Calculated properties

C5 Nb1 Si3 Ta1 [P3m1] was studied in SevenNet-l3i5 (machine-learned potential), where its formation enthalpy equals -0.1 eV per atom.
Within r2SCAN+rVV10, C2H8CdI2N4Se2 [P21/c] (remark: doubtful: it includes the strain energy of another functional's geometry) is found to have a formation enthalpy of -0.4 eV per atom.
BSe [Fm-3m] was studied in RPA@r2SCAN, where its formation enthalpy equals 0.9 eV per atom.
Hf4 In1 Ni4 Sb2 Tl1 [I-4] was studied in SCAN+rVV10 (remark: doubtful: it includes the strain energy of another functional's geometry), where its formation enthalpy equals -0.7 eV per atom.